Q: What does HSE06 give for Be1 Cd2 O3 (Cmc21)?
A: The volume is 12 Å³ per atom.

Q: What does optPBE-vdW give for a W_Tc center in technetium(III) bromide (Pmmn) (W doping level: 12.5%)?
A: The density of states within about 0.4 eV of the Fermi level is 0.901 states/eV per atom.

Task: estimate the LDA result for Au1 Cu4 Pd2 (Cmcm) (remark: doubtful: it includes the strain energy of another functional's geometry).
Answer: energy of formation 0.0 eV per atom

Q: What does r²SCAN+SOC give for a (010)-oriented surface of Al2 As1 In2 Sb3 (P1) (11.0 Å thick layer) (remark: doubtful: it includes the strain energy of another functional's geometry)?
A: The surface energy is 0.5 J/m².

Q: What does r2SCAN give for a (010)-oriented surface of Cd1 Pb1 Sn2 Te4 (C2/m) (4.4 Å thick layer)?
A: The electron affinity is 3.7 eV.

Q: What does PBEsol give for Ge substituting for Ga in Y5Ru2Ga (Fmmm) (1 in 4)?
A: The substitution energy is -0.6 eV.

Task: estimate the PBEsol result for a (110)-oriented surface of Bi2 Cd1 Sn1 (I-42d) (9.5 Å thick layer).
Answer: ionization potential 4.2 eV

Q: What does HSE12s give for a S_P center in C1 N1 P2 Ti4 (P-3m1) (1/8 substitution)?
A: The density of states within about 0.4 eV of the Fermi level is 0.289 states/eV per atom.

Q: What does PBEsol give for Fe5 Pd2 Pt3 (P4/mmm)?
A: The bulk modulus is 219 GPa.

Q: What does r²SCAN+D3(BJ) give for a free-standing 2D crystal of Bi2 O1 S2 (C2/m) (2-layer slab)?
A: The cleavage energy is 0.5 J/m².

Task: estimate the HSE06 result for a S_Se center (site 2 of 4) in Se2 Ta1 Te2 W1 (P3m1) (1/12 substitution).
Answer: density of states within about 0.4 eV of the Fermi level 0.332 states/eV per atom

Task: estimate the PBEsol result for a neutral Sc-on-Rh antisite (site 1 of 3) in La2ScRh4P3 (P-4m2) (30-atom cell).
Answer: density of states within about 0.4 eV of the Fermi level 0.549 states/eV per atom

Task: estimate the HSEsol result for Ga1 In2 N4 Sc1 (C2/m).
Answer: calculated smallest direct gap 2.364 eV

Task: estimate the r2SCAN result for a (100)-oriented surface of Ag7 Cu2 (C2/m) (13.0 Å thick layer).
Answer: mean distance to the nearest neighbour 2.687 Å, distance between the film's outermost nuclei 11.72 Å and shortest distance between two atoms 2.497 Å

Q: What does HSE06 give for Sb substituting for Te in HgGa2Se2Te2 (C2) (1 in 10)?
A: The calculated widest gap near the Fermi level is 0.733 eV, the calculated gap between filled and empty levels is 0.733 eV, the net spin moment of the cell is 1 μB and the largest spin moment on one atom is 0.329 μB.

Task: estimate the r2SCAN result for a Br_B center in AlB2-type niobium diboride (P6/mmm) (1/16 substitution).
Answer: mean distance from the doped site to its 3 nearest neighbours 2.564 Å and change in volume per atom 11.56 %

Q: What does r2SCAN give for P substituting for O in La3SnO2 (I4/mmm) (1 in 10)?
A: The lattice constant a is 4.881 Å, the lattice constant c is 12.48 Å, the mean distance from the doped site to its 5 nearest neighbours is 2.721 Å and the change in volume per atom is 4.333 %.

Task: estimate the r2SCAN result for Fe substituting for Ni in ZrNiBi (F-43m) (1 in 8).
Answer: substitution energy 0.2 eV

Q: What does r2SCAN give for a (100)-oriented surface of O4 Ra2 Zr1 (I4/mmm) (10.5 Å thick layer)?
A: The surface energy is 1.0 J/m².

Q: What does r²SCAN+SOC give for a (10-10)-oriented surface of C1 N2 Nb6 (P-31m) (4.6 Å thick layer)?
A: The density of states within about 0.2 eV of the Fermi level is 0.660 states/eV per atom.

Task: estimate the PBEsol result for C6 Ge2 Si1 Sn3 (P1).
Answer: density of states within about 0.4 eV of the Fermi level 0.107 states/eV per atom

Task: estimate the PBEsol result for Al2 Ga1 In3 N4 P2 (C2) (remark: doubtful: it relaxed to a cell whose proportions differ from the given one's by over 8%).
Answer: density of states within about 0.4 eV of the Fermi level 0.083 states/eV per atom and energy of mixing from Ga2AlN2P and In2AlN2P in the Imm2 structure 10.71 meV/atom

Task: estimate the r2SCAN result for a neutral V_Ir center in Ba1 Ge6 Ir4 (I-42m) (supercell of 33 atoms).
Answer: mean outward shift of the defect site's first shell of neighbours 0.060 Å and largest shift of a host atom 0.191 Å

Q: What does r²SCAN+rVV10 give for Bi2 Fe1 O6 Sn1 (P21/c) (remark: doubtful: it includes the strain energy of another functional's geometry)?
A: The energy of formation is -1.5 eV per atom.